* W3NbS7Se (P3m1, no. 156): LDA near-Fermi-level density of states (DOS, window half-width ≈ 0.4 eV) 0.211 states/eV per atom
* MnGa4 intermetallic (Im-3m, no. 229): rVV10 (remark: doubtful: it includes the strain energy of another functional's geometry) heat of formation -0.16 eV/atom
* ZrTiN2 (P-6m2), started as P3m1: GGA-PBE mean atomic volume 10.8 Å^3/atom
* iron nitride (Fe4N) (Pm-3m, no. 221): GGA-PBE near-Fermi-level density of states (DOS, window half-width ≈ 0.2 eV) 1.268 states/eV per atom, spin polarisation in the vicinity of the Fermi level -36.00 %, largest local spin magnetic moment μ_spin 2.918 μ_B [measured: ordered moment = 2.01 μB (E2_1 cubic, for Fe, 3c site)]